Simulation summary

Within r2SCAN meta-GGA, Pt₃Ga₂ (P6₃/mmc) is found to have a color coordinate L* of 78, a color coordinate a* of 0.00, a color parameter b* of -2 and a CIELAB chroma of 3. Within r2SCAN meta-GGA, Ir₃Zn₂Ga (Cmmm) is found to have a color coordinate L* of 70, a color coordinate a* of -1, a color parameter b* of -5 and a CIELAB chroma of 5. Yb₂Ni₃B₆ (Cmmm) was studied in r2SCAN meta-GGA, where its color coordinate L* equals 80, its color coordinate a* equals 2, its color parameter b* equals 4 and its CIELAB chroma equals 5. Within r2SCAN meta-GGA, Y₄Cu₃O₄S₄ (I4̄2m) is found to have a color coordinate L* of 46, a color coordinate a* of 5, a color parameter b* of -6 and a CIELAB chroma of 8. Sc₃ZnAl₂ (P4/mmm) was studied in r2SCAN meta-GGA, where its color coordinate L* equals 81, its color coordinate a* equals -1, its color parameter b* equals 4 and its CIELAB chroma equals 4. Within r2SCAN meta-GGA, CaLaIn₂ (P4/mmm) is found to have a color coordinate L* of 83, a color coordinate a* of 1, a color parameter b* of 0.00 and a CIELAB chroma of 1. Within r2SCAN meta-GGA, Mg₂Ag₈Au (C2/m) is found to have a color coordinate L* of 95, a color coordinate a* of -4, a color parameter b* of 18 and a CIELAB chroma of 19. Within r2SCAN meta-GGA, CoNiPt₂ (Cmmm) is found to have a color coordinate L* of 84, a color coordinate a* of 2, a color parameter b* of 1 and a CIELAB chroma of 2. Within r2SCAN meta-GGA, NiAgSb₄ (P2₁/c) is found to have a color coordinate L* of 86, a color coordinate a* of -1, a color parameter b* of 2 and a CIELAB chroma of 2. Within r2SCAN+rVV10, TaBSe (R3̄m) is found to have a color coordinate L* of 69, a color coordinate a* of 9, a color parameter b* of -1 and a CIELAB chroma of 9. YCo2RhSi2 (Imma) was studied in r2SCAN meta-GGA, where its color coordinate L* equals 76, its color coordinate a* equals 1, its color parameter b* equals 5 and its CIELAB chroma equals 5. Zr₂Ru₅ZnSi₂ (P4/mbm) was studied in r2SCAN meta-GGA, where its color coordinate L* equals 77, its color coordinate a* equals 1, its color parameter b* equals 0.00 and its CIELAB chroma equals 1. Ca₂AgAl₃ (P6₃/mmc) was studied in r2SCAN meta-GGA, where its color coordinate L* equals 81, its color coordinate a* equals -1, its color parameter b* equals -2 and its CIELAB chroma equals 2. Within r2SCAN meta-GGA, SrRuAsF (P4/nmm) is found to have a color coordinate L* of 72, a color coordinate a* of -6, a color parameter b* of 12 and a CIELAB chroma of 13. PtSc₆Se₃S₂ (C2/m) was studied in r2SCAN meta-GGA, where its color coordinate L* equals 67, its color coordinate a* equals 4, its color parameter b* equals 23 and its CIELAB chroma equals 23. Within r2SCAN meta-GGA, Zr₁₀RhSnSb₄ (I422) is found to have a color coordinate L* of 73, a color coordinate a* of 4, a color parameter b* of 6 and a CIELAB chroma of 7. Within r2SCAN meta-GGA, LiYPt₂Ge₂ (P3̄m1) is found to have a color coordinate L* of 78, a color coordinate a* of 8, a color parameter b* of 18 and a CIELAB chroma of 20. Ag2GaAl2 (R-3m) was studied in r2SCAN meta-GGA, where its color coordinate L* equals 92, its color coordinate a* equals 0.00, its color parameter b* equals -1 and its CIELAB chroma equals 1. Within r2SCAN meta-GGA, Y₂InAlC (P4/mmm) is found to have a color coordinate L* of 79, a color coordinate a* of 4, a color parameter b* of 0.00 and a CIELAB chroma of 4. CoRhAl2 (P4/mmm) was studied in r2SCAN meta-GGA, where its color coordinate L* equals 74, its color coordinate a* equals 4, its color parameter b* equals 2 and its CIELAB chroma equals 5. CaAu₄InGa₂ (R3̄m) was studied in r2SCAN meta-GGA, where its color coordinate L* equals 89, its color coordinate a* equals 1, its color parameter b* equals 1 and its CIELAB chroma equals 1. Cu₂Ga₃ (C2/c) was studied in r2SCAN meta-GGA, where its color coordinate L* equals 88, its color coordinate a* equals 1, its color parameter b* equals -2 and its CIELAB chroma equals 2. Within r2SCAN meta-GGA, CeNiB₄ (I4/mmm) is found to have a color coordinate L* of 75, a color coordinate a* of 4, a color parameter b* of 3 and a CIELAB chroma of 5. Y₂Pd₅Au₅ (C2/m) was studied in r2SCAN meta-GGA, where its color coordinate L* equals 77, its color coordinate a* equals 1, its color parameter b* equals 1 and its CIELAB chroma equals 2. Ti₃Ni₂Rh₂ (C2/m) was studied in r2SCAN meta-GGA, where its color coordinate L* equals 81, its color coordinate a* equals 2, its color parameter b* equals 0.00 and its CIELAB chroma equals 2. Within r2SCAN meta-GGA, Ti₄CON₂ (P2/m) is found to have a color coordinate L* of 78, a color coordinate a* of 4, a color parameter b* of 24 and a CIELAB chroma of 24. PdCu2Zn (P4/mmm) was studied in r2SCAN meta-GGA, where its color coordinate L* equals 85, its color coordinate a* equals 1, its color parameter b* equals 5 and its CIELAB chroma equals 5. ZrAg₂ (I4/mmm) was studied in r2SCAN meta-GGA, where its color coordinate L* equals 79, its color coordinate a* equals -1, its color parameter b* equals 7 and its CIELAB chroma equals 7. Sr4Ta3VO12 (Im-3m) was studied in r2SCAN+U, where its color coordinate L* equals 40, its color coordinate a* equals 22, its color parameter b* equals 27 and its CIELAB chroma equals 35. Sr4Mg3Al5 (P63/mmc) was studied in r2SCAN meta-GGA, where its color coordinate L* equals 84, its color coordinate a* equals -1, its color parameter b* equals 3 and its CIELAB chroma equals 3. Within r2SCAN meta-GGA, Mg2Pd2Zn3 (C2/m) is found to have a color coordinate L* of 81, a color coordinate a* of 2, a color parameter b* of 3 and a CIELAB chroma of 3. Within r2SCAN meta-GGA, ScPt2In7 (I4/mmm) is found to have a color coordinate L* of 82, a color coordinate a* of -1, a color parameter b* of 2 and a CIELAB chroma of 2.